Simulation summary

ScFeCl6, free-standing 2D crystal by DFT-PBEsol => net magnetization 0.62 μB/atom
Ni3In [Pm-3m], (111) surface, 4.3 Å film by RPBE => net magnetization 0.32 μB/atom